First-principles data

According to PBEsol, the neutral H_{i} defect in beryllium monoxide (BeO) in P6_3/m, #176 (calculated in a cell of 36 atoms) has a net magnetic moment of the simulation cell (spin only) of 1 μ_B and a largest single-site spin moment (m_max) of 0.351 μ_B.
At the r2SCAN+D3(BJ) level, a neutral V vacancy in TiVO3 in R32 (40-atom cell) (remark: doubtful: the moment doesn't fit the electron count, so bands are partly filled on this k-mesh) shows a net magnetic moment of the simulation cell (spin only) of 2.432 μ_B and a largest single-site spin moment (m_max) of 1.774 μ_B.
At the LDA level, the neutral V_{Ca} defect in ordered RbSr0.5Ca0.5As in P-4m2, #115 (calculated in a cell of 24 atoms) (remark: doubtful: the moment doesn't fit the electron count, so bands are partly filled on this k-mesh) shows a net magnetic moment of the simulation cell (spin only) of 1.852 μ_B and a largest single-site spin moment (m_max) of 0.153 μ_B.
According to LDA, the Sc_{Cd} defect in B1 cadmium monosulfide (1 in every 16 substituted) (remark: doubtful) has a net magnetic moment of the simulation cell (spin only) of 0.000 μ_B and a largest single-site spin moment (m_max) of 0.000 μ_B.
At the r²SCAN level, the In_{Mg} defect in magnesium metavanadate (MgV2O6) in C2/c, #15 (1 in every 4 substituted) shows a net magnetic moment of the simulation cell (spin only) of 1 μ_B and a largest single-site spin moment (m_max) of 0.196 μ_B.
At the HSE03 level, the Bi_{Te} defect in VTeSe4 in C2/m, #12 (1 in every 6 substituted) shows a net magnetic moment of the simulation cell (spin only) of 6.459 μ_B and a largest single-site spin moment (m_max) of 1.693 μ_B.
At the r²SCAN level, the neutral H_{i} defect in KLuO2 in P6_3/mmc, #194 (calculated in a cell of 32 atoms) shows a net magnetic moment of the simulation cell (spin only) of 1 μ_B and a largest single-site spin moment (m_max) of 0.259 μ_B.
According to r²SCAN, the neutral V_{Ga} defect (next to 2 As and 2 P) in ordered In0.5Ga0.5P0.75As0.25 in Amm2, #38 (calculated in a cell of 32 atoms) (remark: doubtful: the moment doesn't fit the electron count, so bands are partly filled on this k-mesh) has a net magnetic moment of the simulation cell (spin only) of 1.333 μ_B and a largest single-site spin moment (m_max) of 0.216 μ_B.